Calculated properties

## aqueous-phase Si-O bond breaking of the silylated oxide or low-k film cluster model Si(OH)3-OSi(CH3)3 by F⁻, 3 further explicit waters, etchant at 1 mol/L, associative path
PBE0-D3(BJ)/SMD//B3LYP-D4 results
remark: this method missed its lab check; the change with temperature is unreliable
log10 of the Eyring rate per bond in s⁻¹ (80 °C, 1 mol/L of etchant): -0.3

## H3O⁺-assisted cleavage of the Ge–O bond by HF in water for the Ge(SiH3)3-OH cluster model of SiGe, 3 further explicit waters, etchant at 1 mol/L, its parts already together, associative path
LC-ωPBE-D3(BJ)/SMD//B3LYP-D4 results
remark: this method missed its lab check; the change with temperature is unreliable; rough, as its top isn't a saddle
log10 of the Eyring rate per bond in s⁻¹ (80 °C, 1 mol/L of preassociated etchant): 6.7

## the aqueous cleavage of the Si-Si bond of Si(NH2)3-SiH3 (a cluster model of silicon-rich nitride) by OH⁻, 3 further explicit waters, etchant at 1 mol/L, associative path
LC-ωPBE-D3(BJ)/SMD//B3LYP-D4 results
remark: this method missed its lab check; the change with temperature is unreliable
log10 of the Eyring rate per bond in s⁻¹ (80 °C, 1 mol/L of etchant): 1.4

## aqueous-phase silicon–nitrogen bond hydrolysis assisted by H3PO4 in silicon nitride modeled as the Si(NH2)2F-NHSiH3 cluster, 3 further explicit waters, etchant at 1 mol/L, associative path
ωB97M-V/C-PCM//B3LYP-D4 results
remark: this method missed its lab check; the change with temperature is unreliable; probably overstates the barrier, as another protonated group would leave first; another of the molecules may react from a side branch more easily; ωB97M-V's Si-N barriers are far below those from measured etch rates
log10 of the Eyring rate per bond in s⁻¹ (80 °C, 1 mol/L of etchant): 3.2
log10 of the Eyring rate per bond in s⁻¹ (160 °C, 1 mol/L of etchant): 5.1